Task: estimate the HSE result for a defect pair of tantalum substituting for hafnium and lutetium substituting for hafnium in monoclinic HfO₂ in P2₁/c, no. 14 (lowest-energy configuration for each charge state) (remark: not checked against measurements).
Answer: Ω_rel at q = 0 1.4 Å3, strain derivative of the formation energy in charge state 0 under tensile biaxial strain in the (001) plane -20 meV/% and ∂E_form/∂ε for [100] uniaxial loading with free lateral relaxation, tensile strain positive, charge 0 -9 meV/%

Task: estimate the r²SCAN on HSE06 geometries result for a defect pair of a potassium interstitial defect and magnesium substituting for silicon in α-quartz O₂Si in P3₂21, no. 154 (charge 0, spin 1/2, about C1 symmetry, nucleus: K with 9 O at 2.43 to 3.07 Å and 1 Mg at 2.78 Å, part of the defect, 4.28 Å from the atom with the most spin) (remark: HSE06, which gave the structure, may spread the hole too far; the isotropic part lacks core polarization).
Answer: ³⁹K isotropic hyperfine coupling constant A_iso 2.65 MHz and b for ³⁹K (A∥ = a + 2b) 0.91 MHz

Q: What does r²SCAN give for a Si vacancy near the interface of SiO2 on the polar faces of 4H-SiC (model 3) (0.6 Å into the 4H-SiC from interface 1, the Si face, (0001), of 4H-SiC against SiO2, at a site bonded to 3 C + 1 O) (remark: one site in one model; the defect moves or rebonds away from this site; includes a wider rearrangement of the stack; its rebonding leaves an atom further out short of a bond; a broken-symmetry spin state; the same calculation in HSE06 missed its lab check)?
A: The Et − Ev (+2/+1), 4H-SiC is 0.64 eV and the Et − Ev (+1/0), 4H-SiC is 1.59 eV.

Q: What does ωB97M-V/C-PCM//B3LYP-D4 with no outer waters give for the displacement of H₂O from [Ti(H₂O)₆]³⁺ by NH₂OH to form [Ti(NH₂OH)(H₂O)₅]³⁺ in aqueous solution (ligand, in any protonation state: hydroxylamine) (remark: the same calculation in ωB97M-V/SMD missed its lab check)?
A: The log10 of the association constant at 25 °C is 8.2.

Q: What does HSE give for a defect pair of yttrium substituting for hafnium and phosphorus substituting for silicon in hafnon (HfO₄Si) (lowest-energy configuration for each charge state) (remark: its two charges lie on unlike sites or axes; not checked against measurements)?
A: The trap level Et − Ev (0/2−) is 6.00 eV, the pressure coefficient of the (0/-2) charge transition level with respect to the valence band edge is 24 meV/GPa and the pressure coefficient of the depth of the (0/-2) charge transition level below the conduction band edge is 1 meV/GPa.

Q: What does RPBE on r²SCAN+rVV10 geometries give for a shorted capacitor of tetragonal (P4mm) BaTiO₃ (001) on SrO-ended SrRuO₃(001) and under SrO-ended SrMoO₃(001) (17 cation planes thick, ending in TiO2, cubic perovskite SrRuO3 and cubic perovskite SrMoO3 strained to fit the film, abrupt single-domain model, polarized away from the top interface, reached by spontaneous reversal from the opposite polarity) (remark: the same calculation in HSE06 missed its lab check; sensitive to the k-mesh; sensitive to spin; a band edge is near the Fermi level in r2SCAN+rVV10, so carriers may spill into the film)?
A: The n-type Schottky barrier with polarisation pointing away from the interface is 0.30 eV, the Φn (P pointing toward the interface) is 0.06 eV, the hole injection barrier at the electrode from which the polarization points away is 1.60 eV and the EF − EV at the interface that the polarisation points towards is 1.84 eV.

Task: estimate the ωB97M-V/C-PCM//B3LYP-D4 result for the aqueous cleavage of the In-N bond of InF2(H2O)-NHIn(OH)2(H2O) (a cluster model of InN) by HF2⁻ (3 further explicit waters, etchant at 1 mol/L, a path on which the metal first binds the new group) (remark: this method missed its lab check; the change with temperature is unreliable; the metal has fewer neighbors than in many solids, so may react far more easily than its film; the metal may hold too few waters; ωB97M-V's barriers on metals are below measured ones; forms with a further bridge, which can be much lower, were left out).
Answer: log10(k_Eyring/s⁻¹) per bond at 80 °C with 1 mol/L etchant 1.7

Task: estimate the optB88-vdW//rev-vdW-DF2 result for the reaction MoH2(EtCp)2* → MoH2(cyclo[C(CHCH3)CHCHCHCH])(EtCp)* + H* on Mo(110) precovered with 1.7 (EtCp) per nm² (slab cell with a surface area of 1.75 nm²) (remark: the same calculation in rev-vdW-DF2 missed its lab check on clean surfaces' barriers; an adsorbate's ring lies on the surface, and has nearly left its metal).
Answer: intrinsic activation energy of the surface step, from the adsorbed reactant 0.84 eV

Task: estimate the HISS result for rhenium substituting for cadmium in CdTe (total spin moment of 0 μB in the +1 charge state and 1 μB in the 0 charge state, with a metastable structure in the 0 charge state) (remark: a lower electronic state was found; such barriers missed their lab check, and real ones can be far lower).
Answer: Marcus barrier height for electron trapping at the defect with charge +1 0.04 eV, classical hole trapping barrier from configuration-coordinate potential energy curves, defect charge 0 before capture 1.13 eV and Marcus barrier for valence-band hole capture by the 0 charge state 1.14 eV

Task: estimate the r²SCAN+rVV10 result for the polar o-phase of Hf₀.₅Zr₀.₅O₂ (Pca2₁) (on a (101) polar-phase template at 0% epitaxial strain, in its own energetically favored orientation, one Hf₁₆Zr₁₆O₆₄ quasirandom configuration) (remark: not checked against measurements).
Answer: film energy relative to the polar orthorhombic phase (Pca2_1) film 0.0 meV per formula unit

Q: What does RPBE//r²SCAN+rVV10 give for the removal of one surface atom as TiCl4(g) on TiO₂ (anatase) (001) surface, clean before treatment, with O loss of 7.0 atoms/nm² compensated by 2 Cl per lost O (1.28 nm² slab cell) (remark: not checked against measurements; a rebuilt layer, which a real surface needn't reach; an upper bound; the starting surface has a lower form)?
A: The ΔE_rem (minimum over sites found, any ligands supplied by the surface) is 0.88 eV.

Q: What does LDA on r²SCAN+rVV10 geometries give for an MFM capacitor at 0 V (ferroelectric: Pca21 Hf₀.₅Zr₀.₅O₂ (111), both electrodes: Pt (111)) (6 cation planes thick, ordered alloy, fcc Pt strained to fit the film, abrupt single-domain model, polarization counted from cubic fluorite, with Al in place of all the outermost cations and 1/2 O removed for each outermost cation at its top interface) (remark: not checked against measurements; an electrode reconstructed; an energy is sensitive to the k-mesh)?
A: The energy of the up-polarized state relative to the down-polarized state is 0.09 J/m2.

Task: estimate the LAK on r²SCAN geometries result for an O atom (neighbours Zn at 1.93 Å (which has 4 O), Zn at 2.03 Å (3 O), Zn at 2.03 Å (4 O), Zn at 2.08 Å (5 O); 3.26 Å from the defect) at an O vacancy holding one H (charge -1; as H on metal; the missing O was bonded to 1 In, 1 Ga and 2 Zn; nearest metals Zn at 1.6 Å, Zn at 1.8 Å, Ga at 2.2 Å, In at 2.3 Å and Zn at 2.6 Å) in amorphous multicomponent oxide with In, Ga and Zn cations in a mole ratio of 1:3:6 (remark: such values missed their lab check; a learned potential made the glass; it may ionize in a larger cell; metals trap two of the electrons, and in HSE06 such forms are almost never as stable as charge +1).
Answer: ¹⁷O C_Q 3.09 MHz and electric-field-gradient (EFG) asymmetry η 0.53

Task: estimate the r²SCAN result for indium diffusion via vacancies in CHf in Fm3̄m, no. 225 (replacing carbon, with a carbon-site vacancy as its partner).
Answer: QTAIM (Bader) net atomic charge of In at the saddle point -0.37 e, local magnetic moment on In in the transition state 0 μ_B, defect relaxation volume in the saddle-point configuration 24.5 Å3, minimum In-C distance at the transition state 2.23 Å and minimum In-Hf distance at the transition state 2.58 Å

Q: What does HSE06 on r²SCAN geometries give for an O atom (bonded to 2 Ga and 2 Zn; 3.93 Å from the defect) at an O vacancy with one H 2.3 Å away (charge -1; as H on metal; the missing O was bonded to 2 In and 1 Zn; the metals nearest to the vacant site are In at 1.6 Å, In at 1.8 Å, Zn at 2.3 Å, Zn at 2.8 Å and Zn at 3.3 Å) in amorphous multicomponent oxide with In, Ga and Zn cations in a mole ratio of 2:1:2 (remark: such values missed their lab check; a learned potential made the glass; metals trap two of the electrons, and in HSE06 such forms are almost never as stable as charge +1)?
A: The ¹⁷O C_Q is 1.47 MHz.

Q: What does HSE give for a Ga-site vacancy close to the SiO₂/GaN(11̄00) interface (1.5 Å from the interface 2 plane, in GaN, coordinated to 4 N) (remark: one site in one model; this method missed its lab check)?
A: The isotropic N-14 hyperfine coupling constant of the atom with the largest spin density, charge state 0 is 11.5 MHz.

Task: estimate the PBEsol ΔSCF on r²SCAN+rVV10 geometries result for a C atom (in C5H5Mg; bonded to H and 2 C, and to Si of the surface; one of 2 alike) of reacted MgCp2 (split into C5H5Mg (on N and Si) and C5H5 (on Si)) on bare β-Si3N4(0001) (coverage 0.67 per nm²) (remark: its lab check passed, but had no case like this; the surface is metastable, as it has a lower form; other products may be lower).
Answer: C 1s BE (vs. E_vac of the adsorbate-free surface, one-point calibration to experiment) 290.25 eV

Q: What does r²SCAN-D4/SMD//B3LYP-D4 give for the aqueous reaction SiF3(SbH2) + H2O2 → SiF3(OSbH2) + H2O (undissociated molecules at 1 mol/L in pure water, no explicit solvent) (remark: checked against only a few measurements)?
A: The Gibbs free energy of reaction at 25 °C is -426.7 kJ/mol.

Task: estimate the r²SCAN+rVV10 result for MeOH adsorbed on Pt(111), with a quarter layer of O in fcc hollows (2×2) (coverage 0.94 × 10¹⁴ cm⁻², molecular state).
Answer: net QTAIM charge of the adsorbate 0.12 e and adsorbate-induced work function change -0.80 eV

Q: What does HSE06 on r²SCAN geometries give for Si-site Au at a perfect (undissociated) screw dislocation in Si in Fd3̄m, no. 227 (Burgers vector 1/2⟨110⟩, line along ⟨110⟩, core structure: glide set, reconstructed with a double period, one defect per 15.4 Å of line) (remark: the same calculation in r2SCAN missed its lab check)?
A: The defect–dislocation binding energy for q = 0, positive for attraction is 1.69 eV, the defect–dislocation binding energy for q = +1, positive for attraction is 1.81 eV and the defect–dislocation binding energy for q = -1, positive for attraction is 1.72 eV.

Task: estimate the r²SCAN result for oxygen vacancy near the HfO₂/GaN(0001) interface (0.8 Å from the Ga-face GaN (0001) interface (interface 1) into the amorphous HfO₂) (remark: one site in one model; one charge is only metastable; includes a wider rearrangement of the stack; the same calculation in HSE06 missed its lab check).
Answer: thermodynamic charge transition level ε(0/-1) referenced to the GaN valence band maximum 3.64 eV

Q: What does HSE06-D3(BJ) on r²SCAN+rVV10 geometries give for one S atom on free-standing monolayer h-BN with a single B vacancy (at the transition state for passing through)?
A: The M_tot (spin) is 1 μ_B and the calculated band gap at Γ for a periodic sheet of 71 atoms is 2.10 eV.

Q: What does r²SCAN give for a defect pair of hafnium substituting for yttrium and fluorine substituting for oxygen in cubic O₃Y₂ (lowest-energy configuration for each charge state) (remark: the supercell may bias an open shell's anisotropy; not checked against measurements)?
A: The minimum eigenvalue of the elastic dipole tensor P(q = -1), electron chemical potential at the VBM (positive for a defect that expands the host) is -0.8 eV, the median eigenvalue of Pij for q = -1 and EF = Ev (positive = lattice expansion) is 2.1 eV and the elastic dipole tensor, max. principal value (q = -1, EF at VBM, > 0 for expansion) is 6.5 eV.

Task: estimate the B3LYP-D4/C-PCM result for the first transition state in the aqueous cleavage of the In-P bond of In(OH)2(H2O)-PH2 (a cluster model of InP) by OH⁻ (no further explicit waters, etchant at 1 mol/L, hydrolysis; at this point: In-O forms and In-P breaks).
Answer: indium–phosphorus separation along the bond to the leaving group 3.613 Å, imaginary frequency magnitude 82 cm^-1, bond-forming In–O distance 2.236 Å and bond angle between the attacking and departing groups 59 degrees